First-principles data

## ZnMe2 adsorbed on bare W(110), coverage 0.88 per nm², intact
r²SCAN+rVV10 results
remark: at best metastable, as a reacted form is lower in r2SCAN+rVV10
shortest Zn-W bond length between adsorbate and surface: 2.57 Å
shortest C-W bond length between adsorbate and surface: 2.73 Å
largest change in zinc-carbon bond length on adsorption: 0.077 Å